DFT results

Formula & Symmetry & Case & Theory & Remark & IP [eV] & lab value \\
\hline
MgHN & Ama2 & (110) surface, 5.3 Å film & HISS & - & 5.6 & - \\
NbTeI3 & P2/c & sheet, thickness 1 layer & DFT (LDA) & - & 5.2 & - \\
GaNbO4 (gallium niobate) & P2/c & (001) surface, film thickness 4.9 Å & DFT (r2SCAN) & - & 7.3 & - \\
SrInAlTe4 & - & (100) film, about 12 Å thick (on the ordered crystal's own axes), with Se for the outermost Te & hybrid DFT (HSE06) & - & 5.9 & - \\
(11-20) K2CuIrH6 surface & P-3m1 & film thickness 8.4 Å & DFT (LDA) & - & 3.7 & - \\
(11-20) BeZn4S5 surface & R3m & film thickness 5.6 Å & r2SCAN+D3(BJ)-ATM & - & 6.4 & - \\
ZnTe (zinc telluride) & Pmmn & (010) surface, film thickness 13.2 Å & BEEF-vdW & - & 5.3 & ZnTe (cubic): ionisation energy = 5.76 eV (298 K, photoelectric threshold) \\
(010) Ag2HgGeSSe3 surface & Cm & film thickness 4.1 Å & DFT-PBEsol & - & 5.8 & - \\
MgB2C2 & Pnnm & (001) surface, 6.9 Å film & r2SCAN+D3(BJ) & - & 5.2 & - \\
(010) MgCd2STe2 surface & Cm & film thickness 11.0 Å & DFT (r2SCAN) & - & 5.9 & - \\
Bi2Sb4SeTe8 & Cm & sheet, thickness 1 layer & rev-vdW-DF2 & doubtful & 5.3 & - \\
(11-20) CsRbY2Se4 surface & P-6m2 & film thickness 6.3 Å & DFT-PBEsol & - & 4.0 & - \\
BNbO4 & F-43m & (110) surface, 13.4 Å film & vdW-DF2 & - & 6.9 & - \\
(100) Pb2SnS3 surface & Imm2 & film thickness 8.3 Å & hybrid DFT (HSE06) & - & 4.9 & - \\
Sb2Te5 & C2/m & sheet, 3 layers thick & HISS+SOC & - & 5.2 & - \\
KMnCl3 (potassium manganese chloride) & P21/m & (010) surface, film thickness 7.8 Å & EV93 & not the ground state & 5.5 & - \\
HfZr3S8 & P2/m & sheet, 1 layer & HSE06+D3(BJ) & - & 7.1 & - \\
(111) Cs2CeI6 surface & Fm-3m & film thickness 13.6 Å & HSEsol & - & 6.4 & - \\
(001) Fr4RbBr5 surface & Immm & film thickness 12.8 Å & HISS & - & 6.5 & - \\
RbNaPb2As2 & P3m1 & (11-20) surface, 8.5 Å film & hybrid DFT (HSE06) & - & 3.5 & - \\
(100) Hg3Zn2Te5 surface & C2 & film thickness 15.0 Å & HISS & - & 6.0 & - \\
ZrSn2S2Se4 & C2/m & sheet, thickness 1 layer & HISS & - & 6.8 & - \\
RbNaTlBi & - & (11-20) film, ca. 11 Å thick, in the ordered crystal's own setting, outermost Na sites occupied by K & DFT (r2SCAN) & - & 2.5 & - \\
(110) Fr2KYBr6 surface & Fm-3m & film thickness 16.5 Å & DFT-PBEsol & - & 6.2 & - \\
(10-10) Cd3SSe2 surface & P63mc & film thickness 7.3 Å & HSEsol & - & 6.3 & - \\
Sn4GeSe10 & C2/m & sheet, 2 layers thick & rVV10 & - & 6.0 & - \\
KAuCdS2 & P2/c & (010) surface, 16.0 Å film & SCAN+rVV10 & - & 5.1 & - \\
(11-20) CsRbLa2O4 surface & P-6m2 & film thickness 5.6 Å & DFT (LDA) & - & 2.5 & - \\
(010) Cd2P3I surface & C2/c & film thickness 13.9 Å & hybrid DFT (HSE06) & - & 4.9 & - \\
(010) Pb5Se4Te surface & Immm & film thickness 9.3 Å & hybrid DFT (HSE06) & - & 4.8 & - \\
AcSbOSe2 & P4/nmm & sheet, thickness 1 layer & HSE06+D3(BJ) & - & 5.3 & - \\
(100) KAuTe2 surface & P4/mbm & film thickness 12.1 Å & SCAN+rVV10 & - & 5.3 & - \\